DFT results

r2SCAN on HSE06 geometries predicts that interstitial Ru in alpha-Al2O3 [R-3c] (charge +3, spin 1/2, about C1 symmetry, nucleus: Al with 6 O at 1.85 to 1.92 Å and 1 Ru at 2.26 Å, part of the defect, 2.26 Å from the atom with the most spin) (remark: the isotropic part lacks core polarization) has an isotropic ²⁷Al hyperfine coupling a of -9.35 MHz and an axial ²⁷Al hyperfine coupling b (A∥ = a + 2b) of 0.75 MHz.
PBEsol on HSE06 geometries predicts that Pd_Al in aluminum nitride (AlN) (charge +1, spin 1, about C3v symmetry, nucleus: Al with 4 N at 1.87 to 1.93 Å, 3.19 Å from the atom with the most spin, mean of 3 alike) (remark: the isotropic part lacks core polarization) has an isotropic ²⁷Al hyperfine coupling a of 3.77 MHz and an axial ²⁷Al hyperfine coupling b (A∥ = a + 2b) of 0.59 MHz.